Calculated properties

Crystal	Symmetry	System	Theory	Result
trigonal WMoSe2Te2	P3m1	+2% (0001) biaxial strain	rev-vdW-DF2	harmonic average of the effective mass of holes over crystal directions 0.930 m₀; mean biaxial stress (tension positive) 3.388 GPa
monoclinic Cd2TeSe	Cm	-	r²SCAN+D3(BJ)	harmonic average of the effective mass of holes over crystal directions 0.253 m₀